Simulation summary

At the ωB97M-V//ωB97X-D3(BJ) level, the process SbFBr2(g) + e⁻ → SbFBr(g) + Br⁺(g) + 2e⁻ (remark: not checked against measurements) shows a thermochemical onset at 0 K of 14.49 eV.
At the HSE06 at r2SCAN's lattice level, an interstitial boron atom (B_i) in quartz (SiO2) in P3221, No. 154 (charge -1, C1 symmetry, local vibrational mode: the 2nd highest of 2, an asymmetric Si-B-Si stretch, in a phonon gap) (remark: its lab check passed, but had no case like this) shows a mode frequency (harmonic) of 938 cm-1.
According to HSE06//r2SCAN+rVV10, AlN(10-10), with one F on each top Al and one H on each top N, after adsorbing 8.6 HF per nm² (0.93 nm^2 surface supercell) (remark: a rebuilt layer, which a real surface needn't reach) has a vacuum-level shift ΔE_vac from the unmodified surface, with the slab-interior potential as reference of -1.10 eV.
According to r2SCAN ΔSCF on r2SCAN+rVV10 geometries, a Hf atom (in C9H17HfN2; bonded to 2 N and 5 C, and to 3 O of the surface) of the adsorbed product of the step HfCp(NMe2)3 → Hf(C5H5)(NMe2)2* + NMe2* on bare, unpassivated (-111) surface of the monoclinic polymorph of HfO2 (0.76 nm⁻² coverage) (remark: its lab check passed, but had no case like this; the product may have lower forms; less sure for a transition metal in a compound) has a XPS chemical shift of Hf 4f7/2 from the substrate component of 0.09 eV, a Hf 4f7/2 XPS shift due to initial-state effects, measured from the substrate's own peak of 0.28 eV and a relaxation contribution to the Hf 4f7/2 chemical shift with respect to the substrate peak of -0.19 eV.